First-principles data

Compound  Space group  Case  Method  Remark  Formation energy from the elements [eV atom⁻¹]
ordered Mg0.5Cd0.5Te  #8  -  r²SCAN  -  -0.81
Zr2TiPt2Ni  #11  -  BEEF-vdW  doubtful: it includes the strain energy of another functional's geometry  -0.76
SrAgAl3Ga3  P4mm  -  PBEsol  -  -0.25
AgCo4MnTe8  #216  -  MACE-MPA-0 (machine-learned potential)  -  -0.16
Ta2AgF12  #2  sheet, layer count 1  r2SCAN+D3(BJ)  -  -2.99
SiSbS3  #148  -  PBEsol+D3(BJ)  doubtful: it includes the strain energy of another functional's geometry  -0.51
Ag3Cu  #194  -  WC  doubtful: it includes the strain energy of another functional's geometry  0.09
IrCu3  R-3m  -  HSE06  doubtful: it includes the strain energy of another functional's geometry  0.06